{"formula": "ZnAlAsTe", "sg": "R3m", "xc": "r²SCAN+rVV10", "magnetic moment per atom [μB/atom]": 0.00}
{"formula": "ScMgZr₂Tc₈", "sg": "P3m1", "xc": "r2SCAN meta-GGA", "magnetic moment per atom [μB/atom]": 0.00}
{"formula": "Cs3CuSiTe4", "sg": "P21/c", "xc": "r2SCAN meta-GGA", "magnetic moment per atom [μB/atom]": 0.00}
{"formula": "Zr2AlSi", "sg": "Amm2", "xc": "r²SCAN+rVV10", "magnetic moment per atom [μB/atom]": 0.00}
{"formula": "Cu2CdSiS4", "sg": "Pmn21", "xc": "HSE06 hybrid DFT", "magnetic moment per atom [μB/atom]": 0.00}
{"formula": "thorium(IV) phosphide", "sg": "I-43d", "xc": "r²SCAN+rVV10", "magnetic moment per atom [μB/atom]": 0.00}
{"formula": "Li₂VO₂", "sg": "P-3m1", "xc": "r2SCAN meta-GGA", "magnetic moment per atom [μB/atom]": 0.00}
{"formula": "NaSnAs", "sg": "R3m", "xc": "HSE06+D3", "magnetic moment per atom [μB/atom]": 0.00}
{"formula": "copper(I) vanadate", "sg": "C2", "xc": "r²SCAN+U", "magnetic moment per atom [μB/atom]": 0.00}
{"formula": "Sc₃TcC₄", "sg": "Immm", "xc": "r2SCAN meta-GGA", "magnetic moment per atom [μB/atom]": 0.00}
{"formula": "Zr₂CN", "sg": "I4₁/amd", "xc": "r2SCAN meta-GGA", "magnetic moment per atom [μB/atom]": 0.00}
{"formula": "CaNiCo2O6", "sg": "Cmcm", "xc": "r²SCAN+rVV10", "magnetic moment per atom [μB/atom]": 0.00}
{"formula": "Hf₃O₂", "sg": "R-3c", "xc": "r2SCAN meta-GGA", "magnetic moment per atom [μB/atom]": 0.00}
{"formula": "SrCaAgInAs₂H₂", "sg": "Pmna", "xc": "r2SCAN meta-GGA", "magnetic moment per atom [μB/atom]": 0.00}
{"formula": "CaRhIr", "sg": "Cmcm", "xc": "r2SCAN meta-GGA", "magnetic moment per atom [μB/atom]": 0.00}
{"formula": "Ca₆FeN₅", "sg": "C2", "xc": "r2SCAN meta-GGA", "magnetic moment per atom [μB/atom]": 0.00}